Simulation summary

## ordered Ir2ZnGa0.5Al0.5 (space group P4/mmm)
DFT-r2SCAN results
decomposition energy (negative if stable): 18 meV/atom
cohesion energy: 5.26 eV per atom
density of states at the Fermi energy: 0.22 per eV per atom

## W2Ni3P (space group R-3m)
DFT-r2SCAN results
remark: with spin-orbit coupling
decomposition energy (negative if stable): 62 meV/atom

## Hf3P (space group Cmcm)
DFT-r2SCAN results
decomposition energy (negative if stable): 11 meV/atom
density of states at the Fermi energy: 0.53 per eV per atom

## Sr5Cd3Sb3F7 (space group P4/nmm)
r²SCAN+rVV10 results
decomposition energy (negative if stable): 35 meV/atom